{"compound": "RbKMnFe₄O₉", "space_group": "Cmcm, no. 63", "method": "r²SCAN+U", "computed direct band gap [eV]": 1.80}
{"compound": "Cs₉Mn₅F₂₄", "space_group": "P4/mmm, no. 123", "method": "r²SCAN+U", "computed direct band gap [eV]": 1.48}
{"compound": "Tl₃AgSe₂", "space_group": "P2₁/c, no. 14", "method": "hybrid DFT (HSE06)", "computed direct band gap [eV]": 0.73, "computed SOC-corrected band gap [eV]": 0.45}
{"compound": "KClF₄", "space_group": "I4/mcm, no. 140", "method": "hybrid DFT (HSE06)", "computed direct band gap [eV]": 5.57}
{"compound": "MgMn₂Cl₆", "space_group": "Pnnm, no. 58", "method": "r²SCAN+U", "computed direct band gap [eV]": 4.42}
{"compound": "LiAlZr₂S₆", "space_group": "P-31m, no. 162", "method": "hybrid DFT (HSE06)", "computed direct band gap [eV]": 2.21}
{"compound": "HgAs₂", "space_group": "Pna2₁, no. 33", "method": "hybrid DFT (HSE06)", "computed direct band gap [eV]": 0.99}
{"compound": "BaBi₂O₄", "space_group": "C2/m, no. 12", "method": "DFT (r2SCAN)", "computed direct band gap [eV]": 2.79}